Simulation summary

When ZnCa (Cmcm) is calculated with HSE06, the mean density of states in a window of roughly ±0.4 eV centred on EF is 0.619 states/eV per atom.